According to LC-ωPBE, C2HCl5 [Pnma] (at 2 GPa) has a calculated electronic band gap of 12.21 eV.

At the DFT (PBEsol) level, ScIn2YN4 [Pmm2] shows a hole eff. mass (directional harmonic avg.) of 1.312 m₀, a VRH shear modulus G of 38.07 GPa, an E_Hill of 104.1 GPa, a Poisson's ratio from the Hill-averaged bulk and shear moduli of 0.367 and a vL (polycrystal) of 5.723 km/s.

At the PET-OMAD-S (machine-learned potential) level, Mg3MoN3 [Cmcm] (+0.8% biaxial strain in the (001) plane) (remark: doubtful: it relaxed to a cell whose proportions differ from the given one's by over 8%) shows an E(ε) − E(0) of -1.279 meV/atom and a mean in-plane stress σ∥ (positive = tensile) of 1.809 GPa.

At the DFT (PBEsol) level, YIn2Ga2N5 [Immm] shows a calculated electronic band gap of 0.66 eV.